Simulation summary

amorphous HfO$_{2}$ with 6.7 OH groups/nm², surface Hf atom (bonded to 6 O, and to N of the adsorbate; 1.4 Å below the adsorbate-free surface's top heavy atom) beside intact adsorbed Zr(NMe2)4, adsorption density 0.84 nm⁻² by r2SCAN on r2SCAN+rVV10 geometries (remark: one small patch, and a learned potential made the glass; at best metastable, as a reacted form is lower; a bond of the surface opens) -> Bader charge on Hf in the ground state 2.65 e, Bader charge on Hf in the core-hole state, including the charge of the hole 2.78 e